| crystal | system | functional | remark | result |
|---|---|---|---|---|
| C_O + H near the interface of amorphous HfO<sub>2</sub> on amorphous InGaZn<sub>4</sub>O<sub>7</sub> | 3.7 Å into the amorphous InGaZn4O7 from interface 1 | HISS | one site in one model; a metastable level in HSE06; includes a wider rearrangement of the stack; the same calculation in HSE06 missed its lab check | transition level above valence band of amorphous InGaZn4O7 (+4/+3) 2.03 eV |
| substitutional N on an O site near the amorphous Al<sub>2</sub>O<sub>3</sub>/amorphous InGaZn<sub>4</sub>O<sub>7</sub> interface | 6.4 Å into the amorphous InGaZn4O7 from interface 1, at a site bonded to 1 Ga + 1 In + 2 Zn | HISS | one site in one model; a metastable level in HSE06; a nearby site is lower; a lower state of another sort isn't counted; includes a wider rearrangement of the stack; not converged with the cell's size; the same calculation in HSE06 missed its lab check | transition level above valence band of amorphous InGaZn4O7 (+5/+4) 1.97 eV; transition level above valence band of amorphous InGaZn4O7 (+5/+3) 1.81 eV |